Calculated properties

## monoclinic ordered Cd0.5Zn0.5Cl2 (C2/m), freestanding sheet, 1L nanosheet
PBEsol+D3(BJ) results
electron affinity χ: 3.48 eV

## trigonal SeTeTi (P3m1), freestanding sheet, 5-layer-thick film
PBE+D3(BJ) results
remark: doubtful
work function Φ: 4.76 eV

## Ba4HfZrPb2O12 (I4/mmm)
SCAN results
calculated band gap: 0.74 eV

## trigonal GeSiSn (P3m1), neutral Si vacancy defect (VSi) (next to 3 Ge and 1 Sn), pure-element reservoirs, 24-atom supercell
DFT (PBE) results
energy of formation: 1.58 eV